compound, symmetry, theory, calculated smallest direct gap [eV]
TlHF2, R-3m, r2SCAN, 4.740
Mg2SSe, R-3m, r2SCAN, 3.412